First-principles data

Within PBEsol, tetragonal GeSiTaV2Zr (P4mm) (periodic 1/1 multilayer) is found to have a formation energy of -0.63 eV per atom.